Computed values

Ba4Mg3Ag in P4/mmm by r2SCAN => lattice constant a 4.239 Å, lattice constant c 17.73 Å
trigonal Ta2N in P-31m, (11-20)-oriented surface, 7.9 Å film by r2SCAN => density of states within about 0.2 eV of the Fermi level 0.523 states/eV per atom
tetragonal CrNi9Cu2 in P4/mmm, neutral antisite Cu on the Ni sublattice (site 1 of 4), 48-atom cell by r2SCAN => mean outward shift of the defect site's first shell of neighbours 0.013 Å, largest shift of a host atom 0.029 Å
triclinic ScIn5CN5 in P1, close pair by PBEsol0 => calculated widest gap near the Fermi level 1.716 eV, calculated gap between filled and empty levels 1.716 eV
tetragonal MnPd2Ga in I4/mmm by MACE-MPA-0 (machine-learned potential) => shear modulus (Hill average) 43.87 GPa, Young's modulus (Hill average) 119.4 GPa, elastic constant C11 189.1 GPa, elastic constant C12 102.3 GPa, elastic constant C13 135.4 GPa, elastic constant C33 163.8 GPa
cubic Hf6In2N in Fm-3m by PBEsol => density of states within about 0.4 eV of the Fermi level 0.802 states/eV per atom
tetragonal LaRu2Ga2 in I4/mmm, substitutional Pd impurity at the Ru site, 1 in 10 by r2SCAN => lattice constant a 4.444 Å, lattice constant c 9.544 Å, mean distance from the doped site to its 4 nearest neighbours 2.517 Å, change in volume per atom 0.111 %
MnGeCl4 in C2/m, sheet, 2 layers by LDA => ionization energy 6.45 eV
hexagonal W2Fe3P in P63/mmc, (10-10)-oriented surface, 4.1 Å film by HSE06 => calculated band gap 0.00 eV
trigonal Hf2Ni3CuAl2 in P3m1, (11-20)-oriented surface, 8.2 Å film by HSE06 => calculated band gap 0.00 eV
orthorhombic Ge3C2 in Imm2 by MS1 => density of states within about 0.4 eV of the Fermi level 0.050 states/eV per atom
monoclinic Sr2SO5 in C2 by LAK => formation energy -1.84 eV/atom